First-principles data

crystal, space group, system, functional, remark, result
Co11 Fe7, "Cmmm, orthorhombic", compare: mixture, DFT (LDA), -, LDA equilibrium volume 10.44 Å³ per atom; LDA-calculated formation enthalpy ΔHf at 0 K 0.126 eV per atom; maximum local magnetic moment (LDA) 2.56 μB
ordered Hf₀.₇₅Zr₀.₂₅O₂, "P-1, triclinic", -, DFT-r2SCAN, -, net spin moment 0.0 μB per atom
Al1 Ga1 Ge2 Li2 (112) surface, "P-4m2, tetragonal", -, DFT-r2SCAN, -, NH₃ adsorption energy ΔE_ads in the molecular state from r2SCAN -0.96 eV
Al8 Ca1 Fe2 Si2 (010) surface, "Cmcm, orthorhombic", non-spin-polarized, DFT-r2SCAN, -, surface energy σ 1.4 J/m^2
LiAc2NbO6, P21/c, "(011) surface, another cut", DFT-r2SCAN, perhaps lowered by a distortion, surface energy σ 1.0 J/m^2
As1 In3 Te3, "Cm, monoclinic", -, r2SCAN+rVV10, -, G 18 GPa; Young's modulus 45 GPa
As1 Fe1 O3, "C2/m, monoclinic", -, r2SCANh, -, largest local moment 3.80 μB; magnetic polarization J 0.00 T; energy advantage of parallel spin alignment over the best alternative arrangement -25 meV per magnetic atom
F2 O4 S1 Sn1 (103) surface, "P2₁/c, monoclinic", -, "HSE06, as a correction to r2SCAN", -, ionization energy I from DFT-HSE06 10.21 eV; electron affinity (EA) from the HSE06 hybrid functional 5.51 eV
Au1 Lu5 Pd2, "P4/ncc, tetragonal", -, DFT-r2SCAN, -, calculated electronic band gap 0.0 eV
Sr2CaF6, P-3m1, (0001) surface, r2SCAN+rVV10, -, surface energy σ 0.5 J/m^2
Be19 Ge20 P38 Sn3 (110) surface, "P2, monoclinic", -, DFT-r2SCAN, may be polar, surface energy σ 1.1 J/m^2
Rb4NaVWO4F8, Pmm2, -, r2SCAN+rVV10, -, mean atomic volume 16 Å³ per atom
O7 Sb2 Zr1 (110) surface, "C2/c, monoclinic", -, DFT-r2SCAN, -, surface energy σ 1.0 J/m^2
Bi13 Cl8 Se4 Te12, "R-3m, rhombohedral", -, r2SCAN+rVV10, -, E_f -0.6 eV per atom
IrP2O6, C2/c, -, DFT-HSE06, -, calculated minimum vertical gap between the valence and conduction bands 3.37 eV; bandgap calculated with spin–orbit coupling (SOC) 3.18 eV
Ga2 Nb3, "P4/mbm, tetragonal", -, DFT-r2SCAN, -, density ρ 8.30 g/cc; ΔE vs. competing phases -34 meV/atom; cohesive energy 5.44 eV per atom; total DOS at the Fermi energy 0.37 per eV per atom